DFT results

## Sr8BiSb3Se2 in C2, #5, carriers: both
HSE06 hybrid DFT results
least vertical distance from the electrons' band to the next, near its edge, in HSE06: 0.33 eV
least vertical distance from the electrons' band to the next, near its edge, in HSE06, up to 5 eV: 0.33 eV
hole mass in HSE06, in the lightest direction: 0.30 mₑ
hole mass in HSE06, in the heaviest direction: 0.74 mₑ
density-of-states mass of the holes in HSE06: 0.36 mₑ
assured density-of-states mass of the holes in HSE06: 0.36 mₑ

## In2SeS2 in P-3m1, #164
HSE06 hybrid DFT results
remark: or more
least vertical distance from the electrons' band to the next, near its edge, in HSE06: 3 eV

## In(OH)3 in R-3, carriers: electrons
HSE06 hybrid DFT results
remark: or more
least vertical distance from the electrons' band to the next, near its edge, in HSE06: 3 eV

## tetragonal TlInSe2 in I4/mcm, #140, carriers: both
HSE06 hybrid DFT results
least vertical distance from the electrons' band to the next, near its edge, in HSE06: 1.56 eV
least vertical distance from the electrons' band to the next, near its edge, in HSE06, up to 5 eV: 1.56 eV
hole mass in HSE06, in the lightest direction: 0.32 mₑ
hole mass in HSE06, in the heaviest direction: 1.62 mₑ
density-of-states mass of the holes in HSE06: 0.55 mₑ
assured density-of-states mass of the holes in HSE06: 0.55 mₑ